Within r²SCAN, an O atom (bonded to 1 Ga and 2 Zn; 2.92 Å from the defect) at an O vacancy holding two H (charge 0; as two H on metals; the missing O was bonded to 1 Ga and 3 Zn; nearest metals Zn at 2.0 Å, Ga at 2.2 Å, Zn at 2.3 Å, Zn at 2.3 Å and Ga at 3.3 Å) in amorphous Ga-Zn-O with Ga:Zn = 1:2 (remark: such values missed their lab check; a learned potential made the glass) is found to have a C_Q(¹⁷O) of 4.38 MHz and an EFG asymmetry parameter η of 0.57. gaseous SnMe2(OH) (name: hydroxodimethyltin) was studied in binary-encounter-Bethe (BEB) theory on G0W0 levels//ωB97X-D3(BJ) (remark: this method missed its lab check), where its total electron-impact ionization cross section at the peak equals 12.9 Å².